DFT results

Hg2STe (Pmmn)
functional: MACE-MPA-0 (machine-learned potential)
energy of formation: 0.00 eV per atom